Simulation summary

We ran LDA on Fe3 Ga3 Hf1 Ir3 Ti2 (No. 44) and found that its density of states within about 0.4 eV of the Fermi level is 0.369 states/eV per atom.
We ran PET-OMat-S+D3(BJ) (machine-learned potential) on the neutral V_Al defect (site 3 of 4) in Al2 In1 Sb3 (No. 6) (supercell size: 24 atoms, reference: pure elements) and found that its formation energy is 2.08 eV.
We ran r2SCAN+D3(BJ) on the As_Se defect (site 2 of 3) in In2 S1 Se1 (No. 156) (site fraction 1/9) and found that its lattice constant a is 3.971 Å, its lattice constant c is 24.55 Å, its mean distance from the doped site to its 3 nearest neighbours is 2.571 Å and its change in volume per atom is 0.018 %.
We ran PBEsol on Hf3 N1 Ti1 (No. 38) (remark: doubtful: it relaxed to a cell whose proportions differ from the given one's by over 8%) and found that its density of states within about 0.4 eV of the Fermi level is 0.777 states/eV per atom, its highest zone-centre vibration of the computed cell is 545.4 cm⁻¹ and its energy of mixing from Ti4N and Hf4N in the Cmmm structure is 29.81 meV/atom.